| compound | space group | case | functional | remark | result |
|---|---|---|---|---|---|
| VTaO4 | P21/c | (010) surface, 9.4 Å film | GAM | - | DOS within ~0.2 eV of EF 0.467 states/eV per atom; DOS spin polarization near EF 100 %; largest on-site spin moment 1.991 μ_B |
| (0001)-oriented rhombohedral Ag₂Cu₅ surface | R3̄m | film 14.8 angstroms in thickness | r²SCAN | - | avg. NN distance rNN 2.551 angstrom; slab thickness d between the centres of the outermost atoms 12.32 angstrom; shortest interatomic distance 2.493 angstrom |
| Ca4Ga2Al | R-3m | (10-11) surface, 8.7 Å film | r²SCAN | - | avg. NN distance rNN 3.034 angstrom; slab thickness d between the centres of the outermost atoms 7.811 angstrom; shortest interatomic distance 2.958 angstrom |
| (112̄0)-oriented rhombohedral ZnSnSbBi surface | R3m | film 9.1 angstroms in thickness | r²SCAN | - | electron affinity χ 4.39 eV |
| tetragonal ordered Cd₀.₇₅Zn₀.₂₅Te | I4̄2m | - | r²SCAN | - | length of lattice vector a 6.451 angstrom; length of lattice vector c 12.86 angstrom |
| Cd3Hg3Zn2Se8 | Cmm2 | neutral Hg vacancy (site 1 of 2), 32-atom cell, from the pure elements | HSE | doubtful: it includes the strain energy of another functional's geometry | formation enthalpy 3.22 eV |
| monoclinic Mn₂Pd₃Ag₄Au₂ | C2/m | - | PBEsol+DMFT | - | largest screened d-shell local moment in the paramagnetic phase 3.959 μ_B; instantaneous d-shell moment (maximum over sites) 4.036 μ_B |
| tetragonal ZrMoO₄ | I4₁/amd | - | HSE | - | harmonic average of the effective mass of holes over crystal directions 2.135 mₑ |
| (0001)-oriented rhombohedral V₄W surface | R3̄m | film 13.0 angstroms in thickness | LDA | - | DOS within ~0.2 eV of EF 1.484 states/eV per atom |
| langasite-type Ca₃Al₃Si₂TaO₁₄ | - | Ge_Al, substituted fraction x = 1/9 | BEEF-vdW | doubtful: the cell isn't fully relaxed | substitutional energy 5.54 eV |
| cubic Cs₂PoAt₆ | Fm3̄m | - | r²SCAN | - | ΔHf -1.14 eV/atom |
| (001)-oriented tetragonal Co₂Ni surface | I4₁/amd | film 15.5 angstroms in thickness | HSE | - | calculated band gap 0.00 eV |